{"compound": "TcRe2B", "space_group": "Cmcm, No. 63", "method": "DFT-LDA", "absorption length at 30.4 nm (TDDFT) [nm]": 26.6, "absorption length at 58.4 nm (TDDFT) [nm]": 4.3, "reflectance at a wavelength of 30.4 nm from time-dependent density functional theory [%]": 0.26, "reflectance at a wavelength of 58.4 nm from time-dependent density functional theory [%]": 42.0}
{"compound": "BAsS4", "space_group": "I-4", "method": "DFT-LDA", "absorption length at 30.4 nm (TDDFT) [nm]": 109.0, "absorption length at 58.4 nm (TDDFT) [nm]": 15.5, "reflectance at a wavelength of 30.4 nm from time-dependent density functional theory [%]": 0.26, "reflectance at a wavelength of 58.4 nm from time-dependent density functional theory [%]": 14.0, "α⁻¹(30.4 nm)/α⁻¹(58.4 nm)": 7.0}
{"compound": "Li5S2Cl", "space_group": "P3m1", "method": "DFT-LDA", "absorption length at 30.4 nm (TDDFT) [nm]": 658.2, "absorption length at 58.4 nm (TDDFT) [nm]": 23.6, "reflectance at a wavelength of 30.4 nm from time-dependent density functional theory [%]": 0.10, "reflectance at a wavelength of 58.4 nm from time-dependent density functional theory [%]": 4.2, "α⁻¹(30.4 nm)/α⁻¹(58.4 nm)": 27.8}
{"compound": "Mo2TcAlSi5", "space_group": "I4mm", "method": "DFT-LDA", "absorption length at 30.4 nm (TDDFT) [nm]": 20.2, "absorption length at 58.4 nm (TDDFT) [nm]": 16.3, "reflectance at a wavelength of 30.4 nm from time-dependent density functional theory [%]": 0.45, "reflectance at a wavelength of 58.4 nm from time-dependent density functional theory [%]": 33.7}